Relaxed structures from a DFT study of interstitial O near the interface of amorphous Al2O3 on amorphous InGaZn4O7

They can include metastable forms and reference structures, such as a clean host or a free molecule. Learned potentials proposed many of the starting structures, and made any amorphous part.

A periodic cell (Al52Ga11In11O156Zn44, charge -2), relaxed in r2SCAN:
274
Lattice="11 0 0 0 11 0 0 0 25.5228" pbc="T T T"
Al 3.616 1.356 0.035
Zn 3.542 4.396 0.054
Zn 0.555 1.335 0.233
O 5.501 3.893 0.169
O 8.557 7.745 0.171
Al 10.677 4.577 0.347
Zn 2.223 6.983 0.396
Zn 5.061 8.619 0.38
Ga 6.636 0.489 0.512
Zn 10.504 7.915 0.488
O 7.002 9.723 0.579
In 7.542 5.797 0.682
O 3.181 8.845 0.789
Zn 8.61 2.278 1.442
O 2.961 5.601 1.447
O 5.966 7.193 1.413
O 3.945 1.879 1.688
O 10.415 1.55 1.842
O 6.853 1.351 2.115
O 7.755 3.942 2.078
O 10.839 4.467 2.135
O 0.831 7.613 2.134
In 7.725 8.433 2.124
In 5.687 3.194 2.286
Zn 4.434 6.516 2.401
O 8.572 6.546 2.535
Zn 1.318 5.712 2.608
Zn 2.353 8.909 2.653
Zn 10.743 10.884 2.827
O 9.524 9.371 2.918
O 1.673 10.696 2.936
Ga 3.032 0.958 3.038
Zn 0.323 2.776 3.178
O 4.866 4.884 3.334
O 3.769 7.905 3.634
O 6.915 9.57 3.642
In 8.937 4.809 3.653
Zn 10.49 7.748 3.652
Zn 6.283 0.614 3.845
O 2.16 2.449 3.778
O 4.383 10.98 3.793
O 5.475 2.513 4.371
O 1.947 5.466 4.453
Zn 5.25 8.928 4.484
Ga 8.615 10.028 4.573
O 10.204 3.343 4.72
In 3.408 3.845 4.697
O 10.267 0.162 4.797
Zn 5.74 5.766 4.849
O 0.912 8.389 4.936
O 9.968 6.244 4.983
Zn 2.586 7.304 5.114
O 7.649 0.446 5.326
O 7.559 5.017 5.292
Zn 0.925 10.313 5.419
O 6.365 7.393 5.594
O 8.986 8.577 5.623
Zn 4.282 0.546 5.663
In 0.386 4.819 5.778
Zn 9.462 1.587 5.924
Ga 8.143 6.861 5.932
O 4.656 4.666 6.093
O 2.441 0.265 6.16
In 6.444 3.238 6.18
O 4.992 9.763 6.214
O 1.869 3.586 6.667
In 10.708 7.978 6.729
O 3.285 7.71 6.846
Zn 6.622 10.822 6.906
O 5.379 1.462 6.992
Zn 1.572 1.653 7.095
O 8.225 2.482 7.119
Zn 5.498 8.209 7.333
O 0.587 6.179 7.419
Zn 2.945 9.598 7.362
O 0.772 9.583 7.466
O 10.729 1.489 7.613
O 8.867 7.001 7.708
Zn 4.682 5.128 7.973
O 6.231 4.005 8.21
Zn 2.35 6.793 8.222
O 6.853 9.501 8.238
Zn 4.232 1.17 8.565
Zn 9.77 2.886 8.581
Ga 2.021 3.796 8.573
O 5.613 6.729 8.572
Zn 7.081 2.333 8.74
Zn 0.147 10.906 8.748
O 2.55 2.071 8.908
Zn 10.203 5.758 8.921
O 3.837 10.291 8.938
Zn 7.222 5.535 9.044
O 3.112 5.157 9.101
O 8.803 4.46 9.338
In 8.331 8.56 9.288
O 0.396 4.058 9.363
O 9.577 10.195 9.728
O 5.747 1.424 9.823
O 2.261 7.75 9.835
O 8.58 2.046 10.112
O 10.352 7.192 10.23
O 1.204 0.055 10.422
Zn 5.518 7.283 10.424
O 7.514 7.044 10.453
Zn 5.462 10.485 10.54
In 2.807 9.591 10.693
Ga 8.52 0.363 10.822
Ga 0.988 7.285 11.046
Ga 5.454 2.628 11.207
O 3.74 3.281 11.244
Ga 8.435 3.674 11.17
O 6.632 4.072 11.207
Zn 3.423 5.19 11.209
O 7.244 10.131 11.202
In 2.305 1.681 11.3
Zn 0.388 4.389 11.329
O 4.705 8.765 11.281
Zn 10.775 10.09 11.499
O 3.822 0.206 11.712
O 9.603 4.975 11.838
Zn 8.945 6.94 11.788
O 1.644 5.79 12.014
O 4.914 6.132 11.977
O 1.136 8.826 12.043
O 0.577 2.648 12.091
O 9.602 0.398 12.301
O 5.858 1.559 12.652
O 9.355 8.64 12.678
Zn 6.431 5.277 12.815
O 8.383 2.752 12.966
Zn 4.693 7.813 13.029
Zn 7.708 9.577 13.035
Ga 10.078 2.004 13.158
Al 4.371 0.662 13.447
O 2.989 1.786 13.514
O 7.962 6.234 13.647
Zn 10.978 8.598 13.698
Zn 9.585 5.23 13.801
O 2.93 7.55 13.858
Al 1.92 6.097 14.021
Ga 6.877 2.266 14.142
Zn 1.456 2.807 14.11
Zn 4.232 3.249 14.164
O 2.687 4.479 14.219
O 0.137 6.686 14.174
O 6.278 8.28 14.158
O 6.094 4.066 14.338
O 4.203 10.011 14.324
O 0.163 1.264 14.401
O 10.564 3.763 14.409
O 7.169 10.576 14.625
O 1.209 9.645 14.831
O 5.191 1.513 14.927
Al 2.84 8.957 14.903
Al 7.546 7.317 15.024
Al 5.729 9.721 15.333
Al 0.332 0.017 15.54
O 7.9 1.849 15.727
O 9.108 7.761 15.845
O 1.685 6.01 15.941
O 9.703 10.38 15.944
Al 8.126 0.145 15.957
O 4.308 5.822 16.001
Al 0.041 6.744 16.003
Al 10.758 3.796 16.135
Al 5.805 4.769 16.063
O 1.495 3.259 16.249
Al 2.901 4.534 16.159
O 4.43 3.42 16.281
O 6.866 6.302 16.281
O 10.035 5.402 16.587
O 3.165 8.421 16.555
O 6.543 8.817 16.706
O 5.189 10.863 16.724
Al 4.84 1.681 16.752
O 0.875 0.557 17.043
O 7.331 4.093 16.998
Al 9.714 8.953 16.984
O 0.312 8.192 17.077
O 9.86 2.853 17.249
Al 3.527 6.563 17.435
Al 1.643 1.997 17.51
Al 7.937 2.47 17.469
Al 8.466 5.337 17.509
O 7.746 10.992 17.719
O 3.318 1.488 17.819
Al 6.448 7.422 17.823
Al 1.906 8.676 17.784
O 2.973 4.85 17.942
Al 6.117 10.192 18.047
O 6.114 2.201 18.052
O 5.034 6.543 18.455
O 7.786 6.573 18.605
O 2.445 7.277 18.648
O 9.469 9.416 18.686
O 2.185 10.054 18.806
O 1.107 2.935 18.917
O 8.755 1.893 19.085
Al 10.176 3.061 19.078
O 9.164 4.56 19.082
O 6.018 8.764 19.107
Al 8.927 0.137 19.232
Al 3.354 0.338 19.174
O 5.084 0.056 19.406
Al 2.477 4.198 19.466
Al 5.703 3.015 19.556
O 3.918 3.093 20.047
O 6.427 4.614 19.992
O 1.112 5.321 20.07
Al 8.188 5.591 20.143
Al 5.191 5.872 20.081
Al 10.005 8.486 20.073
O 0.727 8.419 20.177
O 10.667 0.258 20.256
Al 2.017 6.979 20.335
Al 1.183 10.159 20.39
O 9.358 6.966 20.482
O 3.557 5.572 20.641
Al 5.049 8.613 20.581
O 7.752 10.794 20.559
O 2.46 0.418 20.752
Al 6.096 0.321 20.897
O 10.519 3.03 20.929
O 3.317 8.336 20.996
O 5.913 2.064 21.059
O 5.85 7.103 21.199
Al 0.539 4.378 21.414
O 9.512 9.178 21.649
Al 10.745 1.433 21.658
O 5.346 9.92 21.706
Al 4.308 2.622 21.78
O 2.152 3.786 22.035
O 8.341 5.531 22.022
O 1.826 6.648 22.149
Al 9.02 7.282 22.194
Al 8.405 10.483 22.222
O 0.946 10.082 22.361
Al 2.362 0.323 22.546
O 9.241 1.126 22.529
Al 3.266 5.326 22.5
O 3.988 1.142 22.723
O 4.71 4.068 22.789
Al 2.972 8.064 22.759
O 1.079 1.621 22.912
O 6.83 0.342 22.98
O 10.758 4.822 22.963
O 7.625 7.921 23.013
Al 5.968 7.198 23.085
O 4.203 6.815 23.175
Al 8.932 4.58 23.348
O 10.427 7.491 23.281
O 7.537 3.367 23.404
Al 10.611 9.308 23.374
Al 5.068 10.545 23.394
O 3.257 9.849 23.49
Al 7.905 1.655 23.559
Al 0.811 6.359 23.669
Al 1.646 3.257 23.758
O 8.948 9.944 23.894
Al 6.018 4.204 23.997
O 2.265 5.088 24.093
O 5.751 8.851 24.112
O 6.534 5.861 24.209
O 1.933 7.868 24.237
Al 7.695 8.874 24.562
O 3.034 2.74 24.734
Al 2.107 9.579 25.011
O 5.042 0.412 25.077
O 0.401 3.158 25.104
O 9.064 4.723 25.13
O 0.285 9.537 25.091
O 8.016 1.462 25.283
O 0.331 6.153 25.44
O 2.17 0.334 25.481

A periodic cell (Al52Ga11In11O156Zn44), relaxed in r2SCAN:
274
Lattice="11 0 0 0 11 0 0 0 25.5228" pbc="T T T"
Al 3.614 1.342 0.05
Zn 3.555 4.374 0.058
Zn 0.549 1.318 0.224
O 5.508 3.882 0.182
O 8.557 7.746 0.18
Al 10.674 4.567 0.352
Zn 2.255 6.949 0.37
Zn 5.077 8.628 0.39
Ga 6.638 0.489 0.516
Zn 10.51 7.889 0.463
O 7 9.72 0.595
In 7.549 5.804 0.682
O 3.193 8.826 0.794
Zn 8.613 2.295 1.432
O 5.99 7.194 1.433
O 2.983 5.586 1.451
O 3.937 1.878 1.704
O 10.416 1.544 1.848
O 6.861 1.356 2.125
O 7.742 3.95 2.083
O 10.839 4.464 2.141
O 0.849 7.6 2.106
In 7.741 8.437 2.138
In 5.68 3.175 2.293
Zn 4.455 6.502 2.394
O 8.636 6.562 2.544
Zn 1.334 5.699 2.578
Zn 2.351 8.893 2.633
Zn 10.711 10.886 2.827
O 9.532 9.345 2.993
O 1.664 10.675 3.038
Ga 3.04 0.948 3.056
Zn 0.328 2.778 3.174
O 4.877 4.864 3.343
In 8.932 4.809 3.642
Zn 10.51 7.697 3.584
O 3.778 7.893 3.624
O 6.951 9.552 3.686
Zn 6.339 0.566 3.824
O 2.159 2.444 3.797
O 4.422 10.953 3.75
O 5.416 2.463 4.432
O 1.937 5.476 4.442
Zn 5.212 8.987 4.431
Ga 8.653 10.006 4.644
O 10.209 3.383 4.716
In 3.41 3.861 4.684
O 10.277 0.171 4.809
Zn 5.74 5.776 4.847
O 0.925 8.381 4.88
O 9.929 6.313 5.023
Zn 2.598 7.302 5.091
O 7.551 5.002 5.275
Zn 1.041 10.352 5.254
O 7.649 0.426 5.368
Zn 4.38 0.673 5.605
O 6.379 7.399 5.588
In 0.367 4.867 5.754
Zn 9.45 1.599 5.92
Ga 8.156 6.854 5.93
O 8.94 8.656 5.872
O 2.525 0.371 6.068
O 4.653 4.674 6.102
In 6.457 3.259 6.184
O 4.948 9.795 6.188
O 1.861 3.66 6.66
In 10.787 8.052 6.69
O 3.284 7.715 6.839
Zn 1.564 1.712 6.934
Zn 6.603 10.783 6.903
O 5.444 1.475 7.077
O 8.215 2.497 7.133
Zn 5.379 8.143 7.236
O 0.891 9.66 7.332
Zn 2.994 9.684 7.261
O 0.576 6.229 7.442
O 10.77 1.615 7.534
O 8.722 6.847 7.746
Zn 4.678 5.107 7.99
O 6.25 4.035 8.226
Zn 2.389 6.801 8.237
O 6.6 9.508 8.348
Zn 9.694 2.895 8.532
Ga 1.977 3.838 8.533
Zn 0.061 10.92 8.549
Zn 4.251 1.216 8.577
O 5.579 6.737 8.557
Zn 6.997 2.342 8.768
Zn 7.296 5.647 8.836
Zn 10.215 5.697 8.839
O 2.562 2.119 8.879
O 3.846 10.336 8.912
In 8.285 8.593 9.107
O 9.258 10.481 9.144
O 3.123 5.114 9.153
O 0.398 4.051 9.417
O 8.787 4.503 9.362
O 10.379 8.314 9.766
O 5.726 1.363 9.945
O 2.41 7.686 9.888
Zn 5.662 10.206 10.045
O 8.56 2.108 10.08
O 1.117 10.93 10.217
O 10.569 6.97 10.382
O 7.552 7.096 10.408
Zn 5.54 7.279 10.405
Ga 8.551 0.361 10.612
In 2.831 9.614 10.632
In 2.131 1.658 10.947
Ga 8.425 3.704 11.117
Zn 3.53 5.051 11.218
Ga 1.29 7.193 11.207
O 4.75 8.838 11.242
Zn 10.753 9.794 11.243
O 7.274 10.204 11.177
Ga 5.42 2.443 11.394
O 6.607 3.878 11.403
Zn 0.391 4.366 11.384
O 3.71 3.139 11.488
O 3.473 0.292 11.787
Zn 8.842 6.928 11.828
O 9.606 4.963 11.855
O 9.745 0.262 12.009
O 4.951 6.133 11.955
O 0.666 2.595 12.096
O 1.751 5.661 12.108
O 1.238 8.791 12.065
O 9.412 8.601 12.647
Zn 6.441 5.276 12.817
O 8.511 2.594 12.896
Ga 10.172 1.77 12.962
Zn 4.74 7.852 12.976
Zn 7.779 9.623 12.96
O 5.625 1.592 13.136
Al 4.076 0.518 13.4
O 8.001 6.199 13.639
Zn 0.025 8.591 13.689
Zn 9.693 5.269 13.815
O 3.022 7.506 13.886
Ga 7.137 2.384 14.108
Zn 1.487 2.723 14.137
Zn 4.301 3.205 14.08
Al 2.032 6.033 14.086
O 6.361 8.331 14.075
O 3.108 1.651 14.23
O 0.257 6.692 14.245
O 6.197 4.027 14.348
O 2.755 4.399 14.262
O 4.229 9.978 14.322
O 0.114 1.228 14.377
O 10.696 3.838 14.433
O 7.236 10.644 14.57
O 1.252 9.638 14.817
Al 2.862 8.911 14.935
Al 7.568 7.319 14.977
Al 5.805 9.76 15.225
Al 0.363 -0.001 15.535
O 7.804 1.877 15.776
O 9.04 7.822 15.846
Al 8.135 0.168 15.975
O 4.35 5.655 16.026
O 1.837 5.986 16.02
O 9.718 10.408 15.954
Al 5.91 4.763 16.056
Al 0.206 6.716 16.065
O 4.585 3.203 16.152
Al 10.808 3.811 16.155
Al 2.99 4.381 16.169
O 6.794 6.375 16.218
O 1.52 3.228 16.294
O 5.342 0.151 16.538
O 10.129 5.443 16.645
O 3.188 8.412 16.583
O 6.367 8.889 16.678
O 0.908 0.526 17.04
O 7.409 4.159 16.984
Al 9.735 8.957 16.973
Al 4.846 1.759 17.12
O 0.344 8.201 17.064
O 9.859 2.891 17.251
Al 3.497 6.459 17.413
Al 7.973 2.534 17.521
Al 1.623 1.971 17.551
Al 8.568 5.357 17.569
O 7.74 10.986 17.722
Al 6.411 7.439 17.782
Al 1.935 8.65 17.826
O 3.293 1.509 17.953
O 3.078 4.696 17.956
Al 6.083 10.225 17.965
O 6.175 2.327 18.206
O 5.014 6.544 18.439
O 7.773 6.589 18.571
O 2.413 7.187 18.627
O 9.486 9.415 18.676
O 2.212 10.028 18.847
O 1.094 2.909 18.95
O 8.793 1.881 19.083
Al 10.197 3.061 19.116
O 9.161 4.56 19.123
O 5.977 8.804 19.068
Al 8.94 0.121 19.24
O 5.096 0.119 19.321
Al 3.334 0.323 19.268
Al 2.506 4.162 19.512
Al 5.742 3.081 19.724
O 3.945 3.079 20.122
O 6.445 4.677 20.062
O 1.123 5.282 20.073
Al 5.181 5.916 20.081
Al 9.999 8.488 20.075
Al 8.166 5.614 20.169
O 0.726 8.394 20.164
O 10.677 0.241 20.273
Al 2.014 6.948 20.337
Al 1.179 10.128 20.436
O 9.327 6.98 20.478
O 3.561 5.559 20.643
Al 5.041 8.626 20.568
O 7.759 10.79 20.562
O 2.454 0.398 20.807
Al 6.108 0.324 20.858
O 10.516 3.02 20.957
O 3.309 8.321 20.982
O 5.92 2.049 21.151
O 5.853 7.14 21.192
Al 0.549 4.36 21.434
Al 10.739 1.419 21.679
O 9.518 9.174 21.656
O 5.3 9.968 21.663
Al 4.28 2.607 21.859
O 8.354 5.539 22.04
O 2.166 3.76 22.05
O 1.825 6.628 22.148
Al 9.021 7.286 22.203
Al 8.403 10.47 22.238
O 0.949 10.052 22.377
O 9.229 1.116 22.534
Al 3.274 5.319 22.517
Al 2.349 0.304 22.598
O 3.967 1.129 22.781
O 4.71 4.066 22.823
Al 2.968 8.056 22.756
O 1.066 1.602 22.941
O 6.835 0.305 23.01
O 10.771 4.806 22.978
O 7.624 7.932 23.014
Al 5.969 7.205 23.092
O 4.205 6.813 23.166
O 10.428 7.48 23.29
O 7.541 3.364 23.41
Al 8.94 4.571 23.356
Al 10.612 9.296 23.393
Al 5.069 10.549 23.394
O 3.256 9.831 23.499
Al 7.895 1.645 23.563
Al 0.811 6.345 23.671
Al 1.637 3.249 23.779
O 8.961 9.936 23.908
Al 6.03 4.206 24.015
O 2.272 5.079 24.101
O 5.747 8.856 24.107
O 6.53 5.868 24.219
O 1.934 7.853 24.236
Al 7.696 8.879 24.569
O 3.022 2.725 24.753
Al 2.114 9.557 25.023
O 5.041 0.401 25.096
O 0.391 3.145 25.117
O 9.062 4.718 25.14
O 0.292 9.524 25.105
O 8.015 1.462 25.29
O 0.339 6.135 25.442
O 2.171 0.311 25.511

A periodic cell (Al52Ga11In11O156Zn44, charge -1, net moment 1 μB), relaxed in r2SCAN:
274
Lattice="11 0 0 0 11 0 0 0 25.5228" pbc="T T T"
Al 3.624 1.351 0.049
Zn 3.574 4.398 0.053
Zn 0.562 1.337 0.226
O 5.533 3.911 0.181
O 8.558 7.743 0.17
Al 10.679 4.579 0.352
Zn 2.241 6.968 0.388
Zn 5.079 8.619 0.39
Ga 6.645 0.488 0.521
Zn 10.51 7.894 0.461
O 7.002 9.718 0.593
In 7.549 5.795 0.68
O 3.197 8.837 0.795
Zn 8.624 2.284 1.437
O 2.99 5.597 1.446
O 5.997 7.19 1.432
O 3.967 1.871 1.7
O 10.429 1.545 1.847
O 6.886 1.348 2.125
O 7.764 3.953 2.075
O 10.852 4.466 2.137
O 0.868 7.595 2.096
In 7.754 8.434 2.131
In 5.704 3.178 2.301
Zn 4.463 6.498 2.405
O 8.652 6.56 2.538
Zn 1.351 5.69 2.591
Zn 2.363 8.893 2.654
Zn 10.739 10.882 2.825
O 9.552 9.345 2.971
O 1.687 10.684 3.005
Ga 3.064 0.947 3.056
Zn 0.344 2.776 3.18
O 4.871 4.859 3.346
In 8.954 4.804 3.645
Zn 10.518 7.691 3.568
O 3.794 7.893 3.629
O 6.971 9.561 3.669
O 2.183 2.446 3.776
O 4.436 10.959 3.77
Zn 6.355 0.595 3.854
O 5.513 2.477 4.395
Zn 5.267 8.941 4.439
O 1.947 5.47 4.451
Ga 8.665 9.998 4.631
O 10.231 3.376 4.713
In 3.408 3.848 4.708
O 10.297 0.154 4.806
O 0.957 8.389 4.848
Zn 5.755 5.732 4.861
O 9.96 6.302 5.011
Zn 2.623 7.283 5.104
O 7.578 4.99 5.278
Zn 1.035 10.346 5.288
O 7.683 0.41 5.384
Zn 4.382 0.601 5.63
O 6.387 7.376 5.566
In 0.379 4.846 5.777
O 8.959 8.621 5.823
Ga 8.158 6.835 5.932
Zn 9.501 1.549 5.973
O 2.518 0.337 6.078
O 4.67 4.638 6.107
In 6.497 3.21 6.202
O 5.022 9.749 6.186
In 10.798 8.007 6.63
O 1.876 3.626 6.651
O 3.3 7.688 6.849
Zn 6.649 10.769 6.94
O 5.457 1.444 7.011
Zn 1.639 1.671 7.071
O 8.289 2.49 7.15
Zn 3.029 9.642 7.21
Zn 5.464 8.151 7.272
O 0.568 6.216 7.441
O 0.916 9.572 7.369
O 10.818 1.484 7.593
O 8.717 6.821 7.744
Zn 4.689 5.104 7.99
O 6.259 4.011 8.207
Zn 2.333 6.902 8.287
O 6.775 9.478 8.368
Ga 2.023 3.881 8.521
Zn 4.334 1.254 8.591
Zn 9.841 2.829 8.609
O 5.599 6.724 8.551
Zn 0.214 10.825 8.677
Zn 7.187 2.411 8.832
O 3.961 10.327 8.777
O 2.649 2.18 8.884
Zn 7.304 5.59 8.875
Zn 10.175 5.701 8.913
O 3.1 5.232 9.112
In 8.418 8.462 9.234
O 0.414 4.055 9.368
O 8.77 4.388 9.377
O 9.549 10.173 9.376
O 5.886 1.377 9.849
O 2.148 7.876 9.908
Zn 5.819 10.252 10.021
O 8.748 1.971 10.138
O 10.233 7.126 10.229
O 1.299 0.09 10.285
O 7.508 7.022 10.448
Zn 5.552 7.256 10.405
In 2.989 9.682 10.504
Ga 8.849 0.219 10.731
In 2.272 1.825 11.105
Ga 0.862 7.341 11.077
Ga 8.434 3.596 11.157
Zn 3.422 5.2 11.19
O 4.834 8.853 11.195
O 7.417 10.174 11.171
O 3.793 3.306 11.35
O 6.605 3.793 11.339
Zn 0.376 4.421 11.341
O 4.013 0.526 11.371
Ga 5.398 2.336 11.363
Zn 8.839 6.879 11.848
O 9.579 4.908 11.874
O 1.636 5.821 11.986
O 4.924 6.142 11.956
O 0.575 2.655 12.078
Zn 0.553 10.503 12.066
O 0.466 8.627 12.234
O 9.838 0.279 12.266
O 2.481 10.281 12.524
Zn 6.366 5.143 12.757
O 8.398 2.542 12.911
Zn 4.718 7.846 12.968
Zn 7.53 9.676 12.985
O 5.568 1.57 13.144
Ga 10.122 1.939 13.15
Al 3.9 0.347 13.176
O 8.807 8.256 13.348
O 2.922 1.739 13.486
O 7.873 5.945 13.692
Zn 9.629 5.177 13.828
O 2.968 7.544 13.826
Zn 4.222 3.156 13.942
Zn 10.639 8.435 13.934
Al 1.975 6.079 13.984
Ga 7.028 2.291 14.129
Zn 1.443 2.749 14.14
O 6.235 8.365 14.124
O 2.644 4.432 14.192
O 0.201 6.511 14.317
O 0.21 1.143 14.366
O 10.451 3.605 14.444
O 6.103 3.953 14.386
O 4.174 10.068 14.414
O 7.137 10.715 14.608
Al 7.742 7.412 14.746
Al 2.792 8.943 14.881
O 1.106 9.522 14.889
Al 5.732 9.785 15.284
Al 0.304 10.948 15.573
O 7.775 1.879 15.795
O 4.124 2.862 15.912
Al 6.109 4.977 15.907
O 9.196 7.692 15.916
Al 8.067 0.157 16.022
O 4.425 5.492 16.012
O 9.647 10.367 15.991
Al 2.978 4.305 16.096
O 1.936 6.039 16.052
O 6.862 6.563 16.111
Al 0.246 6.667 16.137
Al 10.707 3.701 16.159
O 1.425 3.208 16.257
O 3.211 8.445 16.527
O 5.277 0.142 16.623
O 10.206 5.347 16.689
O 6.501 9.011 16.717
O 7.462 4.24 16.918
Al 9.767 8.915 17.021
O 0.876 0.507 17.059
Al 4.721 1.754 17.084
O 0.377 8.161 17.164
O 9.798 2.802 17.297
Al 3.489 6.389 17.342
Al 7.905 2.554 17.517
Al 1.582 1.968 17.555
Al 8.623 5.41 17.564
Al 6.437 7.495 17.715
O 7.712 0.11 17.787
Al 2.003 8.642 17.81
O 3.081 4.633 17.911
O 3.23 1.511 18.027
Al 6.08 10.281 18.018
O 6.06 2.451 18.102
O 5.04 6.547 18.347
O 7.776 6.624 18.54
O 2.481 7.178 18.616
O 9.46 9.454 18.691
O 1.044 2.931 18.936
O 2.241 10.009 18.865
Al 10.145 3.074 19.142
O 9.169 4.606 19.125
O 5.923 8.824 19.057
O 8.689 1.958 19.179
Al 8.911 0.182 19.261
Al 3.34 0.319 19.302
O 5.108 0.173 19.378
Al 2.484 4.153 19.47
Al 5.703 3.112 19.688
O 6.436 4.704 20.03
Al 5.181 5.956 20.01
O 3.919 3.104 20.127
O 1.137 5.292 20.064
Al 9.999 8.52 20.076
Al 8.144 5.647 20.152
O 0.725 8.396 20.176
O 10.673 0.269 20.27
Al 2.042 6.954 20.321
Al 1.181 10.13 20.435
O 9.297 7.021 20.467
O 3.577 5.593 20.623
Al 5.033 8.651 20.572
O 7.752 10.792 20.584
O 2.438 0.406 20.82
Al 6.116 0.363 20.919
O 10.516 3.04 20.975
O 3.305 8.345 20.988
O 5.918 2.1 21.134
O 5.855 7.156 21.164
Al 0.564 4.376 21.43
Al 10.747 1.435 21.687
O 9.536 9.197 21.668
O 5.3 9.976 21.681
Al 4.275 2.634 21.852
O 8.362 5.555 22.03
O 2.176 3.775 22.054
O 1.833 6.636 22.142
Al 9.024 7.301 22.197
Al 8.408 10.48 22.246
O 0.945 10.071 22.387
O 9.238 1.124 22.544
Al 3.287 5.338 22.499
Al 2.347 0.319 22.607
O 3.971 1.146 22.773
O 4.713 4.086 22.823
Al 2.968 8.068 22.755
O 1.072 1.623 22.948
O 6.827 0.341 22.987
O 10.781 4.827 22.973
O 7.624 7.953 22.997
Al 5.973 7.217 23.069
O 4.213 6.832 23.155
Al 8.951 4.588 23.344
O 10.431 7.49 23.287
O 7.55 3.382 23.403
Al 10.61 9.307 23.393
Al 5.063 10.554 23.402
O 3.257 9.844 23.503
Al 7.9 1.665 23.561
Al 0.821 6.357 23.668
Al 1.653 3.27 23.782
O 8.952 9.946 23.917
Al 6.039 4.225 24.005
O 2.285 5.095 24.098
O 5.752 8.864 24.108
O 6.54 5.887 24.202
O 1.938 7.862 24.235
Al 7.692 8.877 24.568
O 3.036 2.742 24.76
Al 2.115 9.566 25.026
O 5.05 0.409 25.091
O 0.403 3.161 25.116
O 9.07 4.729 25.13
O 0.292 9.53 25.107
O 8.013 1.469 25.284
O 0.342 6.145 25.436
O 2.177 0.326 25.492
